Computed values

NbAs₂S₂ [R3̄m] / r2SCAN+D3 / magnetic moment: 0.00 μB/atom